First-principles data

Task: estimate the HSE06+SOC result for electrons in La₂N₂Se [C2/c].
Answer: highest power factor over relaxation time (300 K) 20 ×10¹⁰ W/(m K² s), highest power factor over relaxation time (600 K) 52 ×10¹⁰ W/(m K² s) and highest power factor over relaxation time (900 K) 75 ×10¹⁰ W/(m K² s)

Task: estimate the r2SCAN+SOC result for electrons in TaPtAl [F-43m] (remark: The undoped crystal's own electrons and holes change the coefficient by 10 μV/K or more up to 10¹⁹ per cm³ at 900 K, and the second set's often at heavier doping and lower temperature too. Those values hang on the gap, and on giving electrons and holes the same relaxation time. HSE06 gives these bands a gap of 1.12 eV).
Answer: highest power factor over relaxation time (300 K) 7.1 ×10¹⁰ W/(m K² s), highest power factor over relaxation time (600 K) 19 ×10¹⁰ W/(m K² s) and highest power factor over relaxation time (900 K) 33 ×10¹⁰ W/(m K² s)

Task: estimate the r2SCAN+SOC result for electrons in Na₇Al₃O₈ [P-1].
Answer: highest power factor over relaxation time (300 K) 2.7 ×10¹⁰ W/(m K² s), highest power factor over relaxation time (600 K) 7.7 ×10¹⁰ W/(m K² s) and highest power factor over relaxation time (900 K) 14 ×10¹⁰ W/(m K² s)

Task: estimate the r2SCAN+SOC result for electrons in Ba2Cu2O3 [C2/m].
Answer: highest power factor over relaxation time (with a coefficient of at least 100 microvolt per K, 300 K) 5.1 ×10¹⁰ W/(m K² s)

Task: estimate the HSE06+SOC result for electrons in Sn₂Te₅ [C2/m].
Answer: highest power factor over relaxation time (300 K) 15 ×10¹⁰ W/(m K² s), highest power factor over relaxation time (600 K) 35 ×10¹⁰ W/(m K² s) and highest power factor over relaxation time (900 K) 51 ×10¹⁰ W/(m K² s)

Q: What does r2SCAN+SOC give for holes in Zn₃(BO₃)₂ [P-1]?
A: The highest power factor over relaxation time (300 K) is 9.1 ×10¹⁰ W/(m K² s), the highest power factor over relaxation time (600 K) is 11 ×10¹⁰ W/(m K² s) and the highest power factor over relaxation time (900 K) is 12 ×10¹⁰ W/(m K² s).

Task: estimate the HSE06+SOC result for holes in Ba₂Cu₂ThS₅ [C2/m].
Answer: highest power factor over relaxation time (300 K) 12 ×10¹⁰ W/(m K² s), highest power factor over relaxation time (600 K) 24 ×10¹⁰ W/(m K² s) and highest power factor over relaxation time (900 K) 32 ×10¹⁰ W/(m K² s)

Q: What does r2SCAN+SOC give for holes in Na₄B₂O₅ [C2/c] (remark: The holes are so heavy that they may hop rather than move in bands, which the calculation assumes)?
A: The highest power factor over relaxation time (300 K) is 11 ×10¹⁰ W/(m K² s), the highest power factor over relaxation time (600 K) is 11 ×10¹⁰ W/(m K² s) and the highest power factor over relaxation time (900 K) is 11 ×10¹⁰ W/(m K² s).

Task: estimate the HSE06+SOC result for holes in BN [Fmm2].
Answer: highest power factor over relaxation time (300 K) 9.8 ×10¹⁰ W/(m K² s), highest power factor over relaxation time (600 K) 34 ×10¹⁰ W/(m K² s) and highest power factor over relaxation time (900 K) 68 ×10¹⁰ W/(m K² s)

Task: estimate the r2SCAN+SOC result for electrons in CaAl₂C₂ [P-3m1] (remark: The undoped crystal's own electrons and holes change the coefficient by 10 μV/K or more up to 10¹⁸ per cm³ at 900 K, and the second set's often at heavier doping and lower temperature too. Those values hang on the gap, and on giving electrons and holes the same relaxation time. r2SCAN usually makes a gap too narrow. HSE06 gives these bands a gap of 1.59 eV).
Answer: highest power factor over relaxation time (300 K) 15 ×10¹⁰ W/(m K² s), highest power factor over relaxation time (600 K) 40 ×10¹⁰ W/(m K² s) and highest power factor over relaxation time (900 K) 68 ×10¹⁰ W/(m K² s)

Q: What does r2SCAN+SOC give for electrons in LuMoO₄Cl [P-1]?
A: The highest power factor over relaxation time (300 K) is 5.4 ×10¹⁰ W/(m K² s), the highest power factor over relaxation time (600 K) is 12 ×10¹⁰ W/(m K² s) and the highest power factor over relaxation time (900 K) is 16 ×10¹⁰ W/(m K² s).

Q: What does HSE06+SOC give for holes in BaAg₂SnSeS₃ [P1]?
A: The highest power factor over relaxation time (300 K) is 2.9 ×10¹⁰ W/(m K² s), the highest power factor over relaxation time (600 K) is 7.9 ×10¹⁰ W/(m K² s) and the highest power factor over relaxation time (900 K) is 14 ×10¹⁰ W/(m K² s).

Task: estimate the r2SCAN+SOC result for holes in YInWO₆ [P4₂nm].
Answer: highest power factor over relaxation time (300 K) 6.1 ×10¹⁰ W/(m K² s), highest power factor over relaxation time (600 K) 14 ×10¹⁰ W/(m K² s) and highest power factor over relaxation time (900 K) 21 ×10¹⁰ W/(m K² s)

Task: estimate the r2SCAN+SOC result for electrons in SrZrSi3O9 [P-6c2].
Answer: highest power factor over relaxation time (with a coefficient of at least 100 microvolt per K, 300 K) 2.9 ×10¹⁰ W/(m K² s)

Q: What does HSE06+SOC give for holes in pyrite-type NiP₂?
A: The highest power factor over relaxation time (300 K) is 26 ×10¹⁰ W/(m K² s), the highest power factor over relaxation time (600 K) is 89 ×10¹⁰ W/(m K² s) and the highest power factor over relaxation time (900 K) is 150 ×10¹⁰ W/(m K² s).

Task: estimate the r2SCAN+SOC result for electrons in SrYSi₄N₇ [P6₃mc].
Answer: highest power factor over relaxation time (with a coefficient of at least 100 microvolt per K, 300 K) 2.8 ×10¹⁰ W/(m K² s) and highest power factor over relaxation time (with a coefficient of at least 100 microvolt per K, 600 K) 18 ×10¹⁰ W/(m K² s)